Task: estimate the r2SCAN+rVV10 on r2SCAN geometries result for cleavage through a sheet of S on Si sites in the (001) plane of MoSi2 (I4/mmm) (C11b structure, 2.44 S per nm² or 1 per 4 primitive cells of the plane, neutral cell, cut between atomic planes 1.33 Å apart, with Si outermost on both sides) (remark: not checked against measurements).
Answer: change in rigid work of separation per S atom relative to the pure crystal -2.45 eV, σ_max of the rigid traction–separation curve (estimated at the r²SCAN peak position) 31.1 GPa and relative change in peak traction compared with the pure crystal, estimated at the r2SCAN peak opening -14.3 %